DFT results

## OZn, S incorporated on the O sublattice, electrically neutral
PBEsol results
distance from S to Zn (the 3 nearest Zn): 2.22 Å
stretching force constant between S and Zn (the 3 nearest Zn): 7.4 eV/Å²
distance from S to Zn (the 4th nearest Zn): 2.24 Å
stretching force constant between S and Zn (the 4th nearest Zn): 6.6 eV/Å²